La2W4SiGe3C2 (I4mm, no. 107), +1.6% [110] uniaxial strain | r²SCAN (remark: without LO-TO splitting) | top optical phonon: 737 cm⁻¹
La6AsP3Se2 (C2, no. 5), biaxial ε∥ = +0.8%, (100) plane | GGA-PBEsol | volume: 27.4 Å³ per atom
half-Heusler TiFeTe | PBEsol+DMFT | largest lasting moment of a d shell in the paramagnet: 0.052 μB | largest instantaneous moment of a d shell: 1.639 μB
VPd2Zn (P4/mmm) | vdW-DF-C09 | volume: 13.7 Å³ per atom
ZrPd2 (Fddd, no. 70) | r²SCAN | density of states within about 0.2 eV of the Fermi level: 0.327 states/eV per atom | Drude plasma energy (mean over directions): 2.805 eV | resistivity times mean free path, ρλ (mean over directions): 31.25 10⁻¹⁶ Ω m²
GaAlS2Se (Cm), +1% biaxial strain in the (100) plane | rVV10 | lowest optical phonon at the zone centre (negative if imaginary): 87.94 cm⁻¹
In3AlS6 (R3, no. 146) | GGA-PBEsol | energy of formation: -0.71 eV per atom
Ca3SnF2 (Cmcm), +0.8% biaxial strain in the (001) plane | r²SCAN | lattice constant a: 9.048 Å | lattice constant b: 11.71 Å | lattice constant c: 5.238 Å | density: 3.316 g/cm³ | mean distance to the nearest neighbour: 2.463 Å | shortest distance from F to its first shell of neighbours: 2.284 Å
KLi2Bi (Pmmn, no. 59) | MACE-MPA-0+D3(BJ) (machine-learned potential) | volume: 27.4 Å³ per atom
Sc4CuAgGa6 (Fmm2, no. 42) | BEEF-vdW | energy of formation: -0.49 eV per atom
Ra2MgF6 (I4/mmm, no. 139), in the Ba2MgF6 lattice | LDA | calculated band gap: 6.44 eV
In3Ga2P4As (Imm2, no. 44), biaxial ε∥ = -1%, (001) plane | SevenNet-0 (machine-learned potential) | energy relative to the unstrained cell: 1.390 meV/atom | mean in-plane stress, positive in tension: -0.911 GPa